DFT results

A Ga atom (bonded to 4 O; 3.34 Å from the defect) at an O vacancy holding two H (charge 0; as two H on metals; the missing O was bonded to 2 Ga and 1 Zn; nearest metals Ga at 1.7 Å, Ga at 1.9 Å, Zn at 2.0 Å, Ga at 3.0 Å and Ga at 3.2 Å) in amorphous Ga-Zn oxide (Ga:Zn = 5:1) was studied in r2SCAN meta-GGA (remark: such values missed their lab check; a learned potential made the glass), where its nuclear quadrupole coupling constant C_Q of ⁷¹Ga equals 22.8 MHz and its electric field gradient asymmetry parameter equals 0.56.
A Ga atom (bonded to 4 O; to 5 O without the defect; 2.40 Å from the defect) at an O vacancy (charge 0; the missing O was bonded to 4 Ga; nearest metals Ga at 1.9 Å, Ga at 1.9 Å, Ga at 2.4 Å, Ga at 2.8 Å and Ga at 3.1 Å) in amorphous indium gallium oxide with an atomic In:Ga ratio of 1:5 was studied in r2SCAN meta-GGA (remark: such values missed their lab check; a learned potential made the glass; includes a lasting rearrangement of the glass), where its nuclear quadrupole coupling constant C_Q of ⁷¹Ga equals -14.9 MHz and its electric field gradient asymmetry parameter equals 0.82.